First-principles data

CsNbTeO6 in Imma; DFT-r2SCAN; net magnetic moment μ: 0.00 μB per atom
Li6NI2Cl in Fm-3m, No. 225; DFT-r2SCAN; net magnetic moment μ: 0.00 μB per atom